Calculated properties

When orthorhombic Mo$_{2}$CoRh$_{5}$ (Amm2) is calculated with r²SCAN, the mean Mo Bader volume is 12.7 Å³, the mean Co Bader volume is 10.9 Å³ and the mean Rh Bader volume is 14.7 Å³.